We ran RPBE//r²SCAN+rVV10 on the reaction Hf(NMe2)4 → Hf(NMe2)3* + NMe2* (dissociative adsorption) on bare Ta(110) (1.23 nm² cell) (remark: not checked against measurements) and found that its adsorption energy before reaction (negative if bound) is -0.09 eV, its reaction energy (from the separated reactants to the product) is 0.53 eV and its reaction energy (from the separated reactants to the product, at the best site found) is -0.43 eV.
When the reaction O-ZnMe* + H → O-Zn* + CH4 (ligand's removal by a hydrogen atom; following O-H* + ZnMe2 → O-ZnMe* + CH4; the grafted Zn is bonded to one O of the surface) on low-cristobalite SiO2(101) with 4.9 single silanol groups per square nanometre (1.63 nm² cell) is calculated with ωB97M-V//r²SCAN+rVV10 (remark: not checked against measurements), the adsorption energy before reaction (negative if bound) is 0.05 eV, the reaction energy (from the separated reactants to the separated products) is -1.45 eV, the reaction energy (from the separated reactants to the adsorbed products, before desorption) is -1.59 eV and the desorption energy of the gaseous product is 0.14 eV.
When the ligand transfer F* + Hhfac → hfac* + HF, which hands hfac to the added Al atom (originally bonded to 5 F) on α-AlF3 (01-12) surface with one additional AlF3 unit on it (1.92 nm² cell) is calculated with RPBE//r²SCAN+rVV10 (remark: not checked against measurements), the adsorption energy before reaction (negative if bound) is -0.26 eV, the reaction energy (from the separated reactants to the adsorbed products, before desorption) is 1.78 eV and the reaction energy (from the separated reactants to the separated products, in the surface's lowest form found) is 0.69 eV.
When the etch step (*N)2(*NH)Si(CF3) + HF(g) → (*N)2(*NH)SiF + CHF3(g) (HF replacing CF3) on β-Si3N4(0001) with 6.0 NH2 and 6.0 NH per nm² (1.50 nm² cell) is calculated with rev-vdW-DF2//r²SCAN+rVV10 (remark: not checked against measurements), the adsorption energy before reaction (negative if bound) is -0.68 eV, the reaction energy (from the separated reactants to the separated products) is -1.65 eV, the reaction energy (from the separated reactants to the adsorbed products, before desorption) is -1.93 eV and the desorption energy of the gaseous product is 0.28 eV.